Computed values

* m-hafnium oxide, Si–N defect pair (Si_{Hf}–N_{O}), charge +2, spin 1/2, on the O site with 3 Hf at a mean 2.08 Å, about C1 symmetry, nucleus: Hf with 7 O at 2.03 to 2.28 Å, 4.37 Å from the atom with the most spin: HSE net spin on the atom (in its Voronoi cell) 0.003 electrons, net d spin on the atom (in its PAW sphere) 0.003 electrons
* the reaction CH3CH(CH3)CH3* → CH3C(CH3)CH3* + H* on Ru(10-11): optB88-vdW//rev-vdW-DF2 (remark: the same calculation in rev-vdW-DF2 missed its lab check) activation barrier from the adsorbed reactant 0.75 eV, energy of the transition state relative to the gas-phase reactant 0.11 eV
* In-Zn-O in the amorphous phase (In:Zn at. ratio 1:2), In atom (bonded to 5 O; to 6 O without the defect; 2.35 Å from the defect) at an O vacancy (charge +2; the missing O was bonded to 3 In and 1 Zn; nearest metals In at 2.3 Å, Zn at 2.5 Å, In at 2.7 Å, In at 3.2 Å and In at 3.3 Å): r²SCAN (remark: such values missed their lab check, which had only other elements; a learned potential made the glass) quadrupole coupling C_Q of ¹¹⁵In -253 MHz, field-gradient asymmetry η 0.53
* SiO2 on 4H-SiC(0001) and (000-1), added F atom (bonded to 1 Si at 1.57 Å; 3.3 Å into the amorphous SiO2 from the interface at the Si face (0001) of 4H-SiC) at an O dangling bond (backed by one Si) with F in place of the O (charge 0; 3.3 Å into the amorphous SiO2 from the interface at the Si face (0001) of 4H-SiC) in a stack: HSE (remark: one small model of the interface) intrinsic-atomic-orbital (IAO) charge of F (ground state) -0.53 e